Q: What does HSE06 hybrid DFT give for the (110) TiPdNiSn surface (No. 216) (4.4 Å film)?
A: The density of states within about 0.2 eV of the Fermi energy is 0.546 states/eV per atom.

Task: estimate the HSE06 hybrid DFT result for the (100) Ti2Pt2In surface (No. 127) (3.7 Å film).
Answer: density of states within about 0.2 eV of the Fermi energy 0.804 states/eV per atom

Task: estimate the r²SCAN+D4 result for the (100) In3AsSb2 surface (No. 12) (9.1 Å film).
Answer: density of states within about 0.2 eV of the Fermi energy 0.379 states/eV per atom

Q: What does PBEsol+SOC give for the (100) GdCr2Si2 surface (No. 139) (3.8 Å film)?
A: The density of states within about 0.2 eV of the Fermi energy is 1.025 states/eV per atom, the maximum atom-resolved spin moment is 6.770 μ_B and the largest absolute orbital contribution to an atom's magnetic moment is 0.071 μ_B.

Task: estimate the DFT (PBEsol) result for the (0001) BaAu3Bi3 surface (No. 176) (12.0 Å film).
Answer: density of states within about 0.2 eV of the Fermi energy 0.270 states/eV per atom

Task: estimate the r2SCAN meta-GGA result for Hf2CrSi2 (No. 127).
Answer: density of states within about 0.2 eV of the Fermi energy 0.443 states/eV per atom

Q: What does DFT (PBEsol) give for a (010) thin film of MnIr5 (about 11 Å thick, with Co for the outermost Ir)?
A: The density of states within about 0.2 eV of the Fermi energy is 1.540 states/eV per atom, the DOS spin polarization near EF is -15.13 % and the maximum atom-resolved spin moment is 2.010 μ_B.

Q: What does DFT (PBEsol) give for the (010) Sr3Ga4 surface (No. 71) (7.1 Å film)?
A: The density of states within about 0.2 eV of the Fermi energy is 0.719 states/eV per atom.

Task: estimate the HSE06 hybrid DFT result for a (100) film of YSc2Sb3 (about 8 Å thick ({110} on the underlying cubic axes), with Lu for the outermost Y).
Answer: density of states within about 0.2 eV of the Fermi energy 0.120 states/eV per atom

Task: estimate the vdW-DF-cx result for the (110) MnPtCuAl surface (No. 216) (8.5 Å film).
Answer: density of states within about 0.2 eV of the Fermi energy 0.449 states/eV per atom, DOS spin polarization near EF -20.76 % and maximum atom-resolved spin moment 3.930 μ_B

Task: estimate the r2SCAN meta-GGA result for the (010) Hf2Nb2CN2 surface (No. 44) (11.2 Å film).
Answer: density of states within about 0.2 eV of the Fermi energy 0.426 states/eV per atom

Task: estimate the r²SCAN+D3(BJ) result for CaPd4Ga2Al (R-3m).
Answer: density of states within about 0.2 eV of the Fermi energy 0.374 states/eV per atom

Task: estimate the optB88-vdW result for the (11-20) surface of TaVB4 (P6/mmm) (6.1 Å film).
Answer: density of states within about 0.2 eV of the Fermi energy 0.268 states/eV per atom

Q: What does HSE06 hybrid DFT give for the (100) surface of HfTi4MoN6 (C2/m) (4.5 Å film)?
A: The density of states within about 0.2 eV of the Fermi energy is 0.300 states/eV per atom.

Task: estimate the MS0 result for the (101) W5Mo surface (No. 123) (12.0 Å film).
Answer: density of states within about 0.2 eV of the Fermi energy 0.676 states/eV per atom

Task: estimate the DFT (PBEsol) result for the (110) VWPd4 surface (No. 123) (7.7 Å film).
Answer: density of states within about 0.2 eV of the Fermi energy 1.031 states/eV per atom